Computed values

## C4H6S4 (#14)
r²SCAN+rVV10 results
electron mass (at 7° from c): 1.9 m_e
electron mass (along b): 3.1 m_e
electron mass (at 7° from the normal to the bc plane): 3.7 m_e

## CdZnSe2 (#122)
r²SCAN+rVV10 results
electron mass (in the ab plane): 0.12 m_e
electron mass (along c): 0.12 m_e

## CaPdPt2O6 (#65)
HSE06 hybrid DFT results
computed band gap: 1.9 eV

## HfZrPdCu (Amm2)
r2SCAN meta-GGA results
field gradient Vzz (Cu): 4.16 ×10²¹ V/m²
field gradient's asymmetry (Cu): 0.17
quadrupole coupling size (Cu): 22.1 MHz
highest NQR line (Cu): 11.1 MHz